DFT results

Within optB88-vdW on rev-vdW-DF2 geometries, an ordered monolayer of the thiol C11H24S (R-SH → RS* + H*, R = undecyl, H* on a surface anion) on HfO2(-111) (monoclinic, clean surface) (areal density 2.29 nm⁻², 1-molecule supercell) (remark: not checked against measurements) is found to have a monolayer formation energy per molecule from the uncoated substrate and the vapor (negative values favorable) of -2.77 eV.
Within r2SCAN + Boltzmann transport with a constant mean free path, YAl2Ge2 in P-3m1, No. 164 (DFT-r2SCAN optimised crystal structure) (remark: this method missed its lab check; so anisotropic that a polycrystal's value can lie far from the mean) is found to have an apparent carrier conc. n_Hall at 295 K (from magnitude of avg. RH) of 1.16 ×10²² cm⁻³ and a μ_Hall/ℓ (T = 295 K, MFP ℓ in nm) of 2.98 cm²/Vs.
an M-phase (P21/c) Hf0.5Zr0.5O2 (010) film with 8 layers of metal ions and vacuum on both sides (interleaved Hf and Zr atomic planes, adsorbate-free) was studied in r2SCAN+rVV10 (remark: not checked against measurements; the k-mesh can miss a band edge), where its surface ionization potential on the side where the vacuum level lies higher equals 8.20 eV, its IE (lower-E_vac face) equals 8.18 eV, its EEA on the high-vacuum-level side of the film equals 4.15 eV, its EEA on the low-vacuum-level side of the slab equals 4.12 eV and its calculated band gap Eg (counting any surface states) equals 4.05 eV.
Within DD-RSH-CAM, an Ag-on-Al substitution in w-aluminum nitride is found to have a ZPL energy for electron capture by the -1 charge state of 3.41 eV, a relaxation energy for electron capture in charge state -1 of 0.64 eV, a mean phonon energy Eph for capture of an electron by the -1 charge state of 77 meV, a lower limit of the Huang-Rhys parameter for electron capture at q = -1 of 8.3, a classical activation energy for non-radiative electron capture by a centre of charge -1 of 3.02 eV and a photoluminescence peak energy for radiative recombination of a conduction-band electron with the defect in charge state -1 of 2.77 eV.
Within transition-state theory with Eckart tunneling on r2SCAN-D4//ωB97X-D3(BJ), the insertion reaction VOCl3 + SiH2 → VO(SiH2Cl)Cl2 in the gas phase (remark: the same calculation in ωB97M-V missed its lab check on rates; overstated, as the saddle lies below the reactants; may be far slower at low pressure) is found to have a log10 of the high-pressure-limit rate constant (cm³ molecule⁻¹ s⁻¹) at 100 °C of -9.4, a log10 of the high-pressure-limit rate constant (cm³ molecule⁻¹ s⁻¹) at 200 °C of -9.4, a log10 of the high-pressure-limit rate constant (cm³ molecule⁻¹ s⁻¹) at 300 °C of -9.7 and a log10 of the high-pressure-limit rate constant (cm³ molecule⁻¹ s⁻¹) at 400 °C of -10.1.
Within r²SCAN, a near-interface Si dangling bond with three O neighbours in SiO2/Si(001) (model 2) (2.6 Å into the amorphous SiO2 from interface 1, total charge 0, reaction: Si• + H2O → Si-OH + H) (remark: one path at one site in one model; not checked against measurements) is found to have an energy of the initial state with respect to the neutral dangling bond plus free H2O of -0.28 eV, an apparent activation energy relative to the separated neutral dangling bond and gas-phase H2O of 0.71 eV and a final-state energy relative to the isolated neutral dangling bond and gas-phase H2O of -0.68 eV.
An S atom (bonded to 3 O and C) of intact adsorbed MeSO3H on amorphous Al2O3 with 7.2 OH per nm² (coverage 0.90 per nm²) was studied in r2SCAN ΔSCF on r2SCAN+rVV10 geometries (remark: not checked against measurements; one small patch, and a learned potential made the glass; the surface is metastable, as it has a lower form; at best metastable, as a reacted form is lower), where its S 2p3/2 BE shift relative to S coordinated to 3 O and one C in methanesulfonic acid (MSA) vapor equals -0.52 eV, its initial-state part of the S 2p3/2 shift (relative to S bonded to 3 O and C in gaseous MeSO3H) equals 0.46 eV and its final-state (screening) part of the S 2p3/2 shift (relative to S bonded to 3 O and C in gaseous MeSO3H) equals -0.98 eV.
Substitutional Si on the In sublattice at an anti-phase boundary on (110) in InP (indium phosphide) in F-43m, No. 216 (after a lateral shift from the ideal structure, charge state +1) was studied in r²SCAN, where its Bader charge on Si at the site closest to the fault plane equals 1.20 e, its shortest interatomic distance from Si at the site adjacent to the fault plane (closest site) equals 2.294 Å, its Q_Bader(Si), far from the fault equals 1.90 e and its nearest-neighbor distance of Si far from the fault equals 2.304 Å.
Within r2SCAN-D4/SMD//B3LYP-D4, the aqueous cleavage of the Si-H bond of Si(SiH3)(PH2)(OH)-H (a cluster model of silicon with phosphorus) by water (extra explicit H2O: 3, medium: pure water, mechanism: associative) (remark: this method missed its lab check; the change with temperature is unreliable) is found to have a log10 of the Eyring rate constant per bond (s⁻¹) in pure water at 80 °C of 0.2 and a log10 of the Eyring rate constant per bond (s⁻¹) in pure water at 160 °C of 1.0.
Within harmonic transition-state theory on r2SCAN+rVV10//rev-vdW-DF2, the reaction H2O* → OH* + H* on Al/Co-terminated CoAl(110) (remark: the same calculation in rev-vdW-DF2 missed its lab check on barriers; the slab's lower magnetic state isn't used) is found to have a base-10 logarithm of the forward reaction rate constant in s⁻¹ at 200 °C of 8.9, a base-10 logarithm of the forward reaction rate constant in s⁻¹ at 300 °C of 9.5, a base-10 logarithm of the forward reaction rate constant in s⁻¹ at 400 °C of 9.9, a log10 of the reverse reaction rate per site in s⁻¹ at unit coverages and 300 °C of -3.0 and a base-10 logarithm of the reactive sticking coefficient at 300 °C of -1.7.
O migration by the interstitial mechanism in Mo3Al in Pm-3n was studied in r2SCAN+rVV10 on rescaled r2SCAN geometries (remark: not checked against measurements), where its 3D migration energy barrier Em without zero-point correction equals 0.47 eV and its ZPE-corrected 3D migration barrier (ZPE from r2SCAN) equals 0.44 eV.
the 180° domain wall on the (10-10) plane in wurtzite ZnSe (zigzag-type domain wall, IDB* configuration, strained biaxially by -3% transverse to the polar axis) was studied in GGA-PBEsol (remark: not checked against measurements), where its domain wall energy equals 168.1 mJ/m², its domain-wall migration barrier per unit area equals 293.9 mJ/m² and its polarization change across the domain wall equals 125.8 μC/cm².
Within transition-state theory on ωB97M-V//r2SCAN+rVV10, the reaction Ru(acac)2(CO)2 → Ru(acac)2(CO)* + CO (Ru(acac)2(CO)2 = bis(acetylacetonato)dicarbonylruthenium) at a full inhibitor layer of bis(dimethylamino)dimethylsilane (bound by SiMe2(NMe2)2 + H* → SiC4H12N* + C2H7N; 2.1 per nm²), less one molecule per cell, on amorphous SiO2 with 4.1 OH per nm² (1.45 nm² cell, gas at 10 Pa) (remark: not checked against measurements; an unconfirmed saddle; one patch of a glass that a learned potential made; the reference layer relaxed to a lower form; the slab has a lower form; with estimated vibrations) is found to have a lg(k/s⁻¹) for the reaction starting from the adsorbed state, 250 °C of -8.0.
Interstitial F in TiSi2 (titanium disilicide) in Cmcm, No. 63 (F at its preferred site, with 1 Si and 2 Ti in its coordination shell) was studied in r²SCAN (remark: rough, from a coarse k-mesh), where its V_rel equals 15.3 Å3.
the gas-phase dissociation SiH2(NMe2)2 → SiH(NMe2)2 + H was studied in CCSD(T)//ωB97X-D3(BJ) (remark: not checked against measurements), where its bond dissociation energy D_0 equals 3.93 eV.
the gas-phase dissociative electron attachment e⁻ + GaH2(SiMe3) → GaH2⁻ + SiMe3 was studied in PBE0-D3(BJ)//ωB97X-D3(BJ) (remark: not checked against measurements), where its thermodynamic threshold energy at 0 K equals 1.74 eV.